HISS run on interstitial H near the interface of HfO2 on In-terminated InP(001), 0.1 Å into the amorphous HfO2 from interface 2, the lower cation-terminated (001) face of InP against HfO2, bonded to 1 O at charge +1, bonded to 1 O at charge -1 (remark: one site in one model; a metastable level in HSE06; includes a wider rearrangement of the stack; the H stays a proton, with its electrons on the stack's own atoms; the same calculation in HSE06 missed its lab check) finished: Fermi level position above the InP VBM where the stable charge state changes between 0 and -1 = 1.25 eV